DFT results

an Al vacancy near the interface of Al2O3 on Al0.25Ga0.75N(0001) (4.1 Å into the Al0.25Ga0.75N from interface 2, the N face, (000-1), of Al0.25Ga0.75N against Al2O3, at a site bonded to 4 N) was studied in DFT-HSE06 (remark: one site in one model), where its net spin magnetic moment in charge state -1 equals 2 Bohr magnetons, its shortest N···N separation across the vacancy, charge state -1 equals 3.48 angstrom and its largest atomic Hirshfeld spin population, on N, charge state -1 equals 0.76 Bohr magnetons. Within DFT-HSE06, the Ge–Si complex (GeZr–SiZr) in monoclinic zirconium(IV) oxide (charge +1, spin 1/2, about C1 symmetry, nucleus: Zr with 7 O at 2.00 to 2.44 Å, 2.12 Å from the atom with the most spin) (remark: the isotropic part lacks core polarization) is found to have a ⁹¹Zr anisotropic hyperfine coupling constant b (A∥ = a + 2b) of 0.78 MHz. An O atom (of a hydroxyl; neighbours Ga at 1.86 Å (which has 4 O), Zn at 2.05 Å (4 O); H at 0.983 Å; 0.98 Å from the defect) at interstitial H (charge -1; as a hydroxyl; nearest metals Ga at 2.4 Å, Zn at 2.4 Å, Zn at 2.8 Å, Zn at 3.0 Å and Zn at 3.1 Å) in amorphous GaZnO_x (Ga/Zn = 1/5) was studied in DFT-r2SCAN (remark: not checked against measurements; a learned potential made the glass; metals trap two of the electrons, and in HSE06 such forms are almost never as stable as charge +1; includes a lasting rearrangement of the glass; without the cell's charged background, about 0.2 eV higher per unit of positive charge; with the core hole its sign may differ), where its O 1s binding energy shift without final-state effects, relative to the O average in the defect-free film equals 0.64 eV and its initial-state ΔBE(O 1s) vs. the same atom without the defect equals 0.51 eV. Within BEEF-vdW + harmonic transition-state theory on rescaled rev-vdW-DF2 geometries and vibrations, F in-diffusion at Si/Ti-terminated TiSi(210) (axes b < c < a, the most weakly bound atom of an adsorbed layer of 10.3 F atoms/nm² (10 per cell), with the others left on the surface, from its most stable site on the surface to that up to 2.15 Å deep) (remark: not checked against measurements; metastable, as a structure with a displaced host atom lies lower) is found to have a log10 k (k in s⁻¹) at 200 °C of -13.5, a log10 k (k in s⁻¹) at 300 °C of -9.0 and a log10 k (k in s⁻¹) at 400 °C of -5.8. a lone S adatom on bare wurtzite ZnO(10-10) was studied in rev-vdW-DF2 (remark: the same calculation in r2SCAN+rVV10 missed its lab check on barriers; assumes that the spin changes freely along the path), where its E_d (hopping, easiest direction) equals 1.280 eV and its hopping barrier in the direction with the second-lowest diffusion barrier equals 1.317 eV. Within DFT-HSE06, H at an interstitial site in amorphous In-Ga-Zn oxide (In:Ga:Zn = 1:2:1 at. ratio) (Δμ = 0 relative to ½H2, E_F = CBM, sample 3 with 171 atoms) (remark: a learned potential made the glass; the activation energy is too high, to judge by measurements) is found to have a ΔE_f(min) + ΔE_m(long-range) for charge state +1 of 0.48 eV. The Ge–S complex (GeSi–SC) in 4H-carborundum (P63mc) (on the C h site and the Si h site, net spin polarization 1 μB in the +1 charge state and 0 μB in the 0 charge state) was studied in HISS (remark: the pair isn't bound at some charges), where its mass-weighted structural difference ΔQ = (Σ m_i ΔR_i²)^½ between charge states +1 and 0 equals 1.21 amu^½ Å and its ΔR_max between charge states +1 and 0 equals 0.17 angstrom. P on S's site in zinc-blende ZnS (F-43m) (charge +3, C1 symmetry, local vibrational mode: the highest of 4 found about its light atoms, mainly a stretch of S-P) was studied in DFT-r2SCAN (remark: the defect has a further local mode, which wasn't calculated; the cell may be too small), where its harmonic wavenumber equals 438 cm⁻¹, its harmonic frequency calculated in the 64-atom host supercell with one k-point equals 437 cm⁻¹ and its vibrational frequency in the harmonic approximation with one sulfur-32 atom 2.17 Å from the defect's phosphorus replaced by sulfur-34 equals 434 cm⁻¹. Within HSE06 on r2SCAN geometries, an O atom (bonded to 2 In and 1 Ga; 3.14 Å from the defect) at an O vacancy (charge +2; the missing O was bonded to 3 In; nearest metals In at 2.4 Å, In at 2.6 Å, In at 2.8 Å, In at 2.8 Å and Ga at 2.9 Å) in amorphous InGaO_x (In/Ga = 3/1) (remark: such values missed their lab check; a learned potential made the glass) is found to have a ¹⁷O quadrupole coupling constant (C_Q) of 6.54 MHz. An O self-interstitial (O_i) in A-lanthanum sesquioxide (total magnetic moment 0 μB for q = +2 and 1 μB for q = +1, metastable configuration at q = +1) was studied in DFT-HSE06 (remark: one charge is never the lowest (negative U); such values missed their lab check), where its effective phonon energy ħΩ in charge state +2, along the +2/+1 configuration coordinate equals 63 meV and its effective phonon energy ħΩ in charge state +1, along the +2/+1 configuration coordinate equals 23 meV. Al on B's site in h-BN (P63/mmc) (at the measured lattice, charge -1, spin 1/2, about Cs symmetry, nucleus: B with 3 N at 1.44 to 1.45 Å, 2.53 Å from the atom with the most spin, mean of 2 alike) was studied in r2SCAN on HSE06 geometries (remark: this charge is never the stable one), where its boron-11 quadrupole coupling constant (QCC) equals 3.65 MHz and its site spin magnetisation (Voronoi-cell integration) equals 0.024 electrons. Within r2SCAN+rVV10, an N atom (bonded to 2 C and Hf, and to Si of the surface; one of 2 alike) of intact adsorbed Hf(NMe2)4 on (100)-oriented Si0.5Ge0.5 with a bare surface (tilted dimers, p(2×2) superstructure) (coverage = 0.82/nm2) (remark: one random arrangement of the alloy; a bond of the surface opens) is found to have a N–C bond length of 1.48 angstrom, a N–Hf bond length of 2.36 angstrom, a N(adsorbate)-Si(surface) bond distance of 1.85 angstrom and a Δz above the uppermost heavy atom of the adsorbate-free surface of 1.2 angstrom. the gas-phase ligand-exchange reaction MoO2Cl2 + Ga(CH3)3 → MoO2(CH3)Cl + Ga(CH3)2Cl was studied in PBE0-D3(BJ)//ωB97X-D3(BJ) (remark: not checked against measurements), where its Δ‡H at 298 K (singlet PES, referenced to separated reactants) equals -4.6 kJ mol⁻¹. splitting of Si(OH)3–CH3 (a cluster mimicking low-k organosilica) at the Si–C bond by HF2⁻ under aqueous conditions (associative attack at 1 molar etchant, with 6 more water molecules included explicitly) was studied in ωB97M-V/C-PCM//B3LYP-D4 (remark: this method missed its lab check), where its Gibbs energy change ΔG for forming the prereaction complex from the separated reactants at 25 °C equals 11.4 kJ mol⁻¹, its Gibbs free energy of the first transition state (Si-F bond formation) relative to the separated reactants at 25 °C equals 76.0 kJ mol⁻¹, its free energy of the adduct intermediate relative to the isolated reactants at 25 °C equals 46.7 kJ mol⁻¹, its G(TS2) − ΣG(isolated reactants) for Si–C bond breaking with H transfer at 25 °C equals 153.2 kJ mol⁻¹ and its free energy of the product complex with respect to the isolated reactants at 25 °C equals -93.0 kJ mol⁻¹. Within r2SCAN on HSE06 geometries, the Ge–Ge complex (GeY–GeY) in cubic yttrium sesquioxide (charge +1, spin 1/2, on the Y site with 6 O at a mean 2.28 Å and the Y site with 6 O at a mean 2.28 Å, about C1 symmetry, nucleus: Ge with 3 O at 1.82 to 1.89 Å, part of the defect and with the most spin) (remark: this charge is never the stable one; the sign means little, as η is near 1) is found to have a ⁷³Ge quadrupolar coupling constant of 18.3 MHz. An O atom (neighbours Zn at 1.92 Å (which has 4 O), Zn at 1.95 Å (4 O), In at 2.09 Å (6 O); 3.96 Å from the defect) at an O vacancy (charge 0; the missing O was bonded to 2 In and 2 Zn; nearest metals In at 1.5 Å, Zn at 1.9 Å, In at 2.6 Å, Zn at 3.0 Å and Zn at 3.0 Å) in amorphous InZnO_x (In/Zn = 1/2) was studied in r2SCAN with half a core hole (remark: such values missed their lab check; a learned potential made the glass), where its O K-edge onset energy relative to that of the same atom in the defect-free cell equals -0.16 eV and its O K-edge XAS centroid shift vs. the same atom in the defect-free structure equals 0.10 eV. A W atom (in ClOW; bonded to O and Cl, and to 3 W of the surface) of reacted WOCl4 (split into ClOW (on W) and 3 × Cl (on W)) on bare W(110) (coverage 0.88 per nm²) was studied in r2SCAN ΔSCF on r2SCAN+rVV10 geometries (remark: not checked against measurements; other products may be lower; less sure for a transition metal in a compound), where its ΔBE(W 4f7/2) vs. W bonded to O and 4 Cl in WOCl4(g) (adsorbate-free surface work function added) equals -6.43 eV, its initial-state part of the W 4f7/2 shift (relative to W bonded to O and 4 Cl in gaseous WOCl4, after adding the adsorbate-free surface's work function) equals -3.20 eV and its final-state (screening) part of the W 4f7/2 shift (relative to W bonded to O and 4 Cl in gaseous WOCl4, after adding the adsorbate-free surface's work function) equals -3.23 eV. Si–O bond scission in SiF3-OSi(OH)3, a molecular model of SiO2, via acidic hydrolysis with H3O⁺ in water (etchant 1 mol dm⁻³, 1 additional explicit solvent water, associative mechanism) was studied in r2SCAN-D4/SMD//B3LYP-D4 (remark: this method missed its lab check; with so few waters the separated reactants lie too high, so the etchant seems too reactive), where its free energy of the product complex with respect to the isolated reactants at 25 °C equals 53.9 kJ mol⁻¹. Vacancy-mediated migration of K in OsAl (Pm-3m) (substitutional on the Os site, paired with V_Os) was studied in DFT-r2SCAN (remark: not checked against measurements), where its impurity–vacancy binding energy (positive if attractive) equals 0.80 eV. Within rev-vdW-DF2//r2SCAN+rVV10, the reaction B-O-H* + GaMe3 → B-O-GaMe2* + CH4 (next cycle's ligand exchange; following O-H* + BCl3 → O-BCl2* + HCl and then O-BCl2* + H2O → O-BCl(OH)* + HCl and then O-BCl(OH)* + H2O → O-B(OH)2* + HCl; the grafted B is bonded to one O of the surface) on α-cristobalite SiO2(101) surface with 4.9 single silanol groups/nm² (1.63 nm² supercell) (remark: not checked against measurements) is found to have an adsorption energy E_ads of the reactant (negative = exothermic) of -0.72 eV, a net energy change from isolated reactants to isolated products of -1.16 eV, a reaction energy ΔE at the best site sampled, with reactants and products at infinite separation of -1.67 eV, a ΔE_rxn from separated reactants to products still adsorbed on the surface of -1.33 eV and a desorption energy of the gaseous byproduct of 0.16 eV. A Cu-for-Ta substitution (CuTa) in tantalum(III) nitride (P-62m) (lowest-energy inequivalent site, rich limits bounded by the elemental phases or spontaneous vacancy formation, competing compounds not considered) was studied in DFT-r2SCAN (remark: not checked against measurements; may not be converged with the cell's size), where its dissolution energy of Cu from bulk Cu (Ta-rich) equals 3.56 eV and its dissolution energy of Cu from bulk Cu (N-rich) equals 0.86 eV. The etch step (*N)2SiF2 + HF(g) → (*N)SiF3 + *NH (HF breaking the Si-N back bond, with a neighbouring group of the surface as the proton's relay; once the site has reacted with 1 HF) on a-Si3N4 with 4.3 NH2/nm² and 4.3 NH/nm² (at the Si atom initially bonded to two F (1.59, 1.61 Å) and two N (1.73, 1.75 Å), 1.73 Å bond cleaved, 1.16 nm² surface cell) was studied in HSE06-D3(BJ)//r2SCAN+rVV10 (remark: not checked against measurements; its edge-sharing tetrahedra may be unusually reactive; one patch of a glass that a learned potential made; one site of one small amorphous model; the surface is metastable, as it has a lower form), where its E_rxn (product minus isolated reactants) equals -0.10 eV. Within transition-state theory on r2SCAN+rVV10, a single V adatom on TiN(111) with 1 ML of O occupying the sites of the next N layer (remark: this method missed its lab check on barriers; functionals disagree on its spin; an idealized termination) is found to have a single-path hopping rate in the most favorable direction at 25 °C of 0.39 s⁻¹, a single-path hopping rate in the most favorable direction at 100 °C of 170 s⁻¹, a single-path hopping rate in the most favorable direction at 250 °C of 180000 s⁻¹ and a single-path hopping rate in the most favorable direction at 400 °C of 8.2e+06 s⁻¹. Within LAK ΔSCF on r2SCAN geometries, a metal with a share of the trapped electrons at an O vacancy holding one H (charge -1; with two electrons trapped on metals) in amorphous In2O3 (remark: not checked against measurements; a learned potential made the glass; without the cell's charged background, about 0.2 eV higher per unit of positive charge; most sites may ionize in a larger cell; some sites aren't minima in HSE06; some sites include a lasting rearrangement of the glass; most sites are probably less stable than at charge +1) is found to have an average In 3d chemical shift at 17 indium sites from the mean indium binding energy in the defect-free film of -0.34 eV, a minimum In 3d core-level shift (CLS) across 17 In sites, referenced to the mean In binding energy in the defect-free film of -0.81 eV, a ΔBE(In 3d) relative to the In mean in the defect-free film (max of 17 In sites) of 0.11 eV, an In 3d XPS binding-energy shift from the element's average in the defect-free film (mean over the 3 sites 3-fold coordinated by O) of -0.41 eV, an In 3d XPS binding-energy shift from the element's average in the defect-free film (mean over the 8 sites 4-fold coordinated by O) of -0.38 eV and an In 3d XPS binding-energy shift from the element's average in the defect-free film (mean over the 5 sites 5-fold coordinated by O) of -0.24 eV.